Simulation summary

BEEF-vdW on rescaled rev-vdW-DF2 geometries predicts that Si-terminated tetragonal MoSi2(112) with one Mo atom 1.1 Å below the surface replaced by As (optimized geometry has As off its nominal site) (remark: the same calculation in rev-vdW-DF2 missed its lab check on pure metals; metastable, as the impurity lies lower away from the site) has a substitution energy of As for Mo (As referenced to gas-phase AsH3 minus 3/2 H2, Mo to solid Mo) of 1.68 eV and an E_seg (vs. equivalent site 5.0 Å deep, negative when this site is preferred) of -2.55 eV.

BEEF-vdW on rescaled rev-vdW-DF2 geometries gives F in place of one Si atom 0.6 Å below the Si-terminated C54-TiSi2(111) surface (axes a < b < c, F relaxes off the site) (remark: the same calculation in rev-vdW-DF2 missed its lab check on pure metals; the clean surface is partly reconstructed) a substitution energy ΔE_sub (F source: HF gas minus 0.5 H2, Si sink: solid Si) of -0.54 eV and an E_seg (vs. equivalent site 4.4 Å deep, negative when this site is preferred) of -2.63 eV.

rev-vdW-DF2 predicts that Al in place of one Ru atom 0.8 Å below the stepped Ru(10-15) surface (remark: this method missed its lab check on pure metals) has an Al_Ru defect formation energy with chemical potentials from solid Al and solid Ru of -1.63 eV and an E_seg (vs. equivalent site 3.9 Å deep, negative when this site is preferred) of -0.92 eV.

r2SCAN+rVV10 on rescaled rev-vdW-DF2 geometries predicts that Ti in place of one Rh atom 1.2 Å below the Rh(110) surface (remark: the same calculation in rev-vdW-DF2 missed its lab check on pure metals) has a Ti_Rh defect formation energy with chemical potentials from solid Ti and solid Rh of -2.85 eV and an E_seg (vs. equivalent site 5.2 Å deep, negative when this site is preferred) of -0.20 eV.